DFT results

At the DFT (r2SCAN) level, a Rh dopant on an Y site (Rh(Y)) in Y3Al5O12 garnet shows a distance from the Rh atom to its nearest neighbour, O (charge 0) of 2.11 Å, a displacement of the Rh atom from the lattice site (charge 0) of 0.26 Å, a distance from the Rh atom to its nearest neighbour, O (charge -2) of 2.07 Å and a displacement of the Rh atom from the lattice site (charge -2) of 1.01 Å. According to DD-RSH-CAM, a Rh dopant on an Al site (Rh(Al)) in MgAl2O4 spinel (remark: this charge state isn't settled) has a distance from the Rh atom to its nearest neighbour, O (charge -3) of 2.15 Å and a displacement of the Rh atom from the lattice site (charge -3) of 0.44 Å. According to DFT (r2SCAN), a Rh dopant on a Nb site (Rh(Nb)) in ferroelectric LiNbO3 (R3c) has a distance from the Rh atom to its nearest neighbour, O (charge -2) of 2.01 Å, a displacement of the Rh atom from the lattice site (charge -2) of 0.17 Å, a distance from the Rh atom to its nearest neighbour, O (charge -3) of 2.03 Å and a displacement of the Rh atom from the lattice site (charge -3) of 0.18 Å.